Computed values

r2SCAN predicts that AuGeAs2 [I-42d] has a nearest-neighbour Ge–As distance of 2.47 Å and a nearest-neighbour Au–As distance of 2.51 Å.

r²SCAN+rVV10 gives K2PbCdI6 [R3] a nearest-neighbour Cd–I distance of 2.96 Å, a nearest-neighbour Pb–I distance of 3.17 Å and a nearest-neighbour K–I distance of 3.45 Å.

r2SCAN predicts that RhAl6 [Cmcm] has a nearest-neighbour Rh–Al distance of 2.51 Å.

r2SCAN predicts that BaCa4Au4 [P42/n] has a smallest gold–gold separation d_min of 2.88 Å, a nearest-neighbour Ca–Au distance of 2.98 Å and a nearest-neighbour Ba–Au distance of 3.32 Å.